Calculated properties

formula & system & method & remark & transition level above valence band of orthorhombic HfO2 (+1/0) [eV] \\
\hline
V_O near the interface of orthorhombic HfO2 with its (100) face on amorphous SiO2 & in o-HfO2, 0.7 Å away from interface 1 & HISS & one site in one model; the same calculation in HSE06 missed its lab check & 5.60 \\